Within r²SCAN + one-dimensional multiphonon theory with HSE06 coupling, the P_N-Fᵢ associate in α-gallium nitride (total magnetic moment 1 μB for q = +2 and 0 μB for q = +1, metastable configuration at q = +1) (remark: it has rearranged away from the named sites; one charge is never the lowest (negative U); depends on where the coupling is taken; such values missed their lab check badly, and real capture can be far faster) is found to have a σp (direct multiphonon, 300 K, q = +1) of 2.8e-18 cm².
Within HSE06 + one-dimensional multiphonon theory, C on Si's site next to Cl on C's site in 4H-SiC (P63mc) (on the hexagonal site of C and the quasi-cubic site of Si, net spin 1 μB at charge 0 and 0 μB at charge -1) (remark: the same atoms are lower as another defect; depends on the cell's size; such values missed their lab check badly, and real capture can be far faster) is found to have an electron capture cross-section σn at 300 K via direct multiphonon emission, defect charge q = 0 before capture of 1.2e-14 cm², an electron capture cross-section σn at 150 K via direct multiphonon emission, defect charge q = 0 before capture of 1.8e-14 cm², an electron capture cross-section σn at 450 K via direct multiphonon emission, defect charge q = 0 before capture of 9.9e-15 cm², a Cn (300 K, direct multiphonon capture, defect charge q = 0 before capture) of 2.4e-07 cm³/s and an activation energy of the electron capture cross-section near 300 K, charge state 0 of -0.01 eV.
The Si_Hf-W_Hf associate in baddeleyite-type hafnia (total spin moment of 1 μB in the +3 charge state and 0 μB in the +2 charge state) was studied in DD-r²SCAN + one-dimensional multiphonon theory with HSE06 coupling (remark: the same atoms are lower as another defect; the host also self-traps holes; from an extrapolated curve; the repulsion is overstated; such values missed their lab check badly, and real capture can be far faster), where its σp (direct multiphonon, 300 K, q = +2) equals 3.1e-21 cm².